the first transition state in the aqueous cleavage of the W-O bond of WO2(OH)-OWO2OH (a cluster model of WO3) by H2O2 (keeping its O-O bond), 3 further explicit waters, etchant at 1 mol/L, a path on which the metal first binds the new group; at this point: W-O forms by ωB97M-V/SMD//B3LYP-D4 -> Wiberg bond order between the central W and the leaving O 0.86, W-O Wiberg bond order (forming bond) 0.04
3rd TS for W-O cleavage with HF2⁻(aq) as the etching species and the WO2(OH)-OWO2OH cluster standing in for WO3, 6 further explicit waters, etchant at 1 mol/L, a path on which the metal first binds the new group; at this point: W-O breaks by ωB97M-V/SMD//B3LYP-D4 -> Wiberg bond order between the central W and the leaving O 0.04, partial charge on the central W from IAO population analysis 2.14 e, IAO charge on the leaving O -0.75 e